Within HSE, an O atom (bonded to 2 Si at 1.61 to 1.64 Å with an angle of 151°; 4.1 Å from the defect's centre; 0.9 Å into the amorphous SiO2 from the interface) at a Si dangling bond (backed by three Si, a centre of the Pb family) (charge +1; 1.2 Å into the Si from the interface) in a stack of Si(111) with an overlayer of SiO2 (remark: one small model of the interface) is found to have an intrinsic-atomic-orbital (IAO) charge of O (ground state) of -0.90 e.
Within HSE, an O atom (bonded to 3 Al at 1.76 to 1.80 Å; 1.9 Å into the amorphous Al2O3 from the interface) in a stack of amorphous Al2O3 on amorphous InGaZn4O7 (remark: one small model of the interface) is found to have an intrinsic-atomic-orbital (IAO) charge of O (ground state) of -0.91 e.
An O atom (bonded to 1 H at 0.97 Å, 1 Ga at 1.86 Å and 1 In at 2.31 Å; bonded to the added H; 3.8 Å into the amorphous InGa3Zn2O8 from the interface) at a Ga vacancy with added 2 H (charge -1; 2.4 Å into the amorphous InGa3Zn2O8 from the interface) in a stack of amorphous Al2O3 film on amorphous InGa3Zn2O8 was studied in HSE (remark: one small model of the interface; includes a wider rearrangement of the stack), where its intrinsic-atomic-orbital (IAO) charge of O (ground state) equals -0.78 e.
An O atom (bonded to 2 Hf at 1.99 to 2.02 Å with an angle of 153°; 1.7 Å from the defect's centre; 2.4 Å into the amorphous HfO2 from the interface) at an O vacancy (charge +2; 2.1 Å into the amorphous HfO2 from the interface) in a stack of 1L MoS2 covered by amorphous HfO2 was studied in HSE06 on HSE06+D3(BJ) geometries (remark: one small model of the interface), where its intrinsic-atomic-orbital (IAO) charge of O (ground state) equals -0.79 e.
An O atom (bonded to 1 Zn at 2.01 Å, 1 In at 2.06 Å and 2 Hf at 2.23 to 2.58 Å; 0.5 Å into the amorphous InGaZnO4 from the interface) in a stack of amorphous HfO2 film on amorphous InGaZnO4 was studied in HSE (remark: one small model of the interface), where its intrinsic-atomic-orbital (IAO) charge of O (ground state) equals -1.01 e.
Within HSE, an O atom (bonded to 2 Si at 1.65 to 1.68 Å and 1 Hf at 2.25 Å; 0.6 Å into the amorphous SiO2 from the interface) in a stack of bilayer model 2 of a-HfO2 on top of a-SiO2 (remark: one small model of the interface) is found to have an intrinsic-atomic-orbital (IAO) charge of O (ground state) of -0.87 e.
An O atom (bonded to 3 Si at 1.75 to 1.82 Å; 4.6 Å from the defect's centre; 4.4 Å into the amorphous SiO2 from the interface at the Ga face (0001) of GaN) at an O vacancy (charge +2; 3.6 Å into the amorphous SiO2 from the interface at the Ga face (0001) of GaN) in a stack of SiO2/GaN system (polar GaN orientations) was studied in HSE (remark: one small model of the interface; atoms move off their sites), where its intrinsic-atomic-orbital (IAO) charge of O (ground state) equals -0.84 e.
An O atom (bonded to 2 Si at 1.60 to 1.67 Å with an angle of 137°; 1.6 Å from the defect's centre; 0.2 Å into the Si from the Si/SiO2 interface at the channel's upper face) at a Si dangling bond (backed by two Si and one O) (charge +1; 1.0 Å into the Si from the Si/SiO2 interface at the channel's upper face) in a stack of Al-doped HfO2/SiO2 gate stack on Si(001) was studied in HSE (remark: one small model of the interface), where its intrinsic-atomic-orbital (IAO) charge of O (ground state) equals -0.86 e.